Simulation summary

formula; space group; case; functional; result
rhombohedral LaNiO3; -; -; MS0; "electronic DOS in a window of about ±0.4 eV centered on the Fermi energy 0.112 states/eV per atom; electron spin polarization in an energy window around E_F 99.72 %; max. atomic spin moment m_s 1.073 μ_B"
Rh3 W1; P6_3/mmc; -; HSE06; electronic DOS in a window of about ±0.4 eV centered on the Fermi energy 0.538 states/eV per atom
Au1 Zn1; P4/nmm; in the AuAl lattice; LDA (VWN); electronic DOS in a window of about ±0.4 eV centered on the Fermi energy 0.336 states/eV per atom
Cu1 Ir1 Mg4; I422; -; LAK; electronic DOS in a window of about ±0.4 eV centered on the Fermi energy 0.269 states/eV per atom